Compound & Space group & System & Functional & Lattice thermal conductivity (a) [W/(m K)] & Lattice thermal conductivity (b) [W/(m K)] & Lattice thermal conductivity (c) [W/(m K)] \\
\hline
BaRuTeO6 & P312 & at 600 K & DFT-r2SCAN & 3.3 & 3.3 & 1.6 \\
Mn2PtS6 & C2/m & at 300 K & r²SCAN+rVV10 & 16 & 68 & 12 \\